DFT results

We ran PET-OMAD-S (machine-learned potential) on Au5Ag intermetallic (space group #189) (sheared by +2.25% between the [0001] and [11-20] axes) and found that its strain energy is 0.771 meV/atom and its σ_shear is 0.633 GPa.
When Sn3TeSe8 (space group R-3m) (+2.25% shear strain between [11-20] and [0001]) is calculated with BEEF-vdW, the strain energy is 0.110 meV/atom and the σ_shear is 0.050 GPa.
When Mg2HgZn5Se8 (magnesium mercury zinc selenide) (space group #156) (+3% uniaxial strain parallel to [11-20]) is calculated with SevenNet-0 (machine-learned potential), the strain energy is 3.364 meV/atom and the uniaxial normal stress (compression negative) is 1.442 GPa.
When Cd2Zn2S3Se (space group #35) (+3.6% uniaxial strain parallel to [010]) is calculated with WC, the strain energy is 5.621 meV/atom and the uniaxial normal stress (compression negative) is 2.235 GPa.
We ran CHGNet 0.3.0 (machine-learned potential) on In3AlP3As (space group #38) (-1.2% (010) biaxial strain) and found that its strain energy is 0.822 meV/atom and its mean in-plane stress σ∥ (positive = tensile) is -0.432 GPa.
We ran DFT-LDA on Mg2LaHgP3 (magnesium lanthanum mercury phosphide) (space group #194) (uniaxial ε_[11-20] = +2.4%, ε⊥ = 0) and found that its strain energy is 4.557 meV/atom and its uniaxial normal stress (compression negative) is 2.847 GPa.
When Mg3ZnO4 (magnesium zinc oxide) (space group #12) (+0.8% (010) biaxial strain) is calculated with PET-OMat-S (machine-learned potential), the strain energy is 1.345 meV/atom and the mean in-plane stress σ∥ (positive = tensile) is 2.684 GPa.
When Sb2Se2Te (space group #160) (-1.2% uniaxial strain parallel to [1-100]) is calculated with DFT-LDA, the strain energy is 0.853 meV/atom and the uniaxial normal stress (compression negative) is -0.801 GPa.
We ran WC on zincblende CdTe (+2% (111) biaxial strain) and found that its strain energy is 5.781 meV/atom and its mean in-plane stress σ∥ (positive = tensile) is 1.418 GPa.
We ran r2SCAN meta-GGA on AlSiCN (space group #156) (-0.8% uniaxial strain parallel to [11-20]) and found that its strain energy is 0.949 meV/atom and its uniaxial normal stress (compression negative) is -3.531 GPa.
We ran r2SCAN meta-GGA on Sn3Pb3S2Se4 (space group #5) ((010) in-plane biaxial strain of +1%, no out-of-plane cell relaxation) and found that its strain energy is 1.936 meV/atom and its mean in-plane stress σ∥ (positive = tensile) is 1.087 GPa.
When Mg2SiO4 (space group #164) (+3% (0001) biaxial strain) is calculated with PET-OMAD-S (machine-learned potential), the strain energy is 12.73 meV/atom and the mean in-plane stress σ∥ (positive = tensile) is 6.099 GPa.
We ran rVV10 on rhombohedral As2Te3 (-4.5% uniaxial strain parallel to [0001]) and found that its strain energy is 6.791 meV/atom and its uniaxial normal stress (compression negative) is -1.679 GPa.
We ran r²SCAN+D3(BJ) on In2Bi2Se5 (indium bismuth selenide) (space group #164) (-1.5% (0001) biaxial strain) and found that its strain energy is 2.924 meV/atom and its mean in-plane stress σ∥ (positive = tensile) is -0.994 GPa.
We ran PET-OMat-S (machine-learned potential) on Mg4Zn3O7 (magnesium zinc oxide) (space group #139) (-1.5% (001) biaxial strain) and found that its strain energy is 3.639 meV/atom and its mean in-plane stress σ∥ (positive = tensile) is -4.102 GPa.
When Ga2AlP2As (space group #119) (-2.25% (001) biaxial strain) is calculated with r²SCAN+D3(BJ), the strain energy is 9.777 meV/atom and the mean in-plane stress σ∥ (positive = tensile) is -3.387 GPa.